Calculated properties

optB86b-vdW predicts that Heusler Rh<sub>2</sub>MnSn has a Rh spin moment of 0.00 μB and a Mn spin moment of 3.70 μB.

r²SCAN+D3 gives B2 HfRh a Rh spin moment of 0.00 μB.

HSE06+D3 gives B2 HoRh (remark: 4f moments left out) a Rh spin moment of 0.00 μB.

vdW-DF-cx predicts that pyrite-type RhSe<sub>2</sub> has a Rh spin moment of 0.00 μB.

BLYP predicts that orthorhombic rhodium silicide Rh<sub>2</sub>Si (space group Pnma, No. 62) has a Rh spin moment of 0.00 μB.

rev-vdW-DF2 predicts that B2 YRh (space group Pm-3m) has a Rh spin moment of 0.00 μB.

optB86b-vdW gives tetragonal Heusler Rh<sub>2</sub>FeSn a Rh spin moment of 0.38 μB and a Fe spin moment of 3.11 μB.

r²SCANh predicts that L21 Rh<sub>2</sub>MnGe has a Rh spin moment of 0.53 μB and a Mn spin moment of 4.02 μB.